r2SCAN+rVV10 predicts that C13H19NO5 (P21) has a calculated energy band gap of 4.66 eV. r2SCAN predicts that RuRh6Pt (P4/mmm, no. 123) has a bulk modulus B_0 of 288 GPa. r2SCAN gives La2Mg12Ag5 (R-3m, no. 166) a closest Mg–Ag contact distance of 2.83 Å, a smallest silver–silver separation d_min of 2.91 Å and a closest La–Ag contact distance of 3.54 Å. r2SCAN+U gives BaCrF4 (I4/mcm, no. 140) a depth of the other spin channel's band edge below the valence band maximum of 3.67 eV and a width of the fully spin-polarized energy window above the CBM of 0.22 eV. r2SCAN predicts that Ba2AgPtO6 (I4/m, no. 87) has an avg. Bader charge (Ag) of 1.01 e, an avg. Bader charge (Ba) of 1.62 e, an avg. Bader charge (Pt) of 1.92 e and an avg. Bader charge (O) of -1.03 e. r2SCAN gives MgPdGa5 (P4/mmm, no. 123) an unscreened Drude plasma energy of 7.08 eV, a lowest plasmon energy of 13.86 eV, a plasmonic FOM (−Re ε/Im ε) at 633 nm of 0.96, a total solar absorptance of an opaque surface of 22 %, a visible light transmittance of a 10 nm film of 16 % and a spectral width of the hyperbolic regime of 0.00 eV. r2SCAN predicts that CeVOTe2 (C2/m) has an elastic constant C11 of 138 GPa, an elastic constant C12 of 43.4 GPa, an elastic constant C13 of 30.6 GPa, an elastic constant C22 of 138 GPa, an elastic constant C23 of 43.1 GPa and an elastic constant C33 of 89.1 GPa. r2SCAN+rVV10 predicts that La2AlSb4 (P-4m2) has a N(E_F) including spin-orbit coupling of 0.26 per eV per atom. r2SCAN+U gives KNiVO4·H2O (Pmn21) a total magnetic moment per atom of 0.00 μB/atom. r2SCAN predicts that TiPtAl (P-62c, no. 190) has a closest Pt–Al contact distance of 2.53 Å and a closest Ti–Pt contact distance of 2.70 Å. r2SCAN+rVV10 predicts that Na2PaSnTe4 (P2/m, no. 10) has a depth of the other spin channel's band edge below the valence band maximum of 0.78 eV and a width of the fully spin-polarized energy window above the CBM of 0.37 eV. r2SCAN+rVV10 predicts that AuInSi2Te6 (C2/c) has a calculated E_g^dir of 1.12 eV and a calculated electronic band gap E_g with SOC included of 1.04 eV. r2SCAN+U gives CuMnAsO6 (P-31c) a Cu magnetic moment of -0.96 μB, a Mn magnetic moment of 2.50 μB and an O magnetic moment of -0.15 μB. r2SCAN predicts that ZrNbSnC (P-3m1, no. 164) has a DOS at the Fermi level of 0.35 per eV per atom. r2SCAN predicts that Zr5Fe4Zn (P4/mmm, no. 123) has a ρλ along the worst axis of 45.0 ×10⁻¹⁶ Ω m². r2SCAN+U predicts that Li5Ni5Sn2O12 (C2, no. 5) has a hole effective mass at 29° from the normal to the bc plane of 4.6 m_e, a hole effective mass along a direction 4° from [10−1] of 16 m_e and a m_h* (∥ b) of 35 m_e.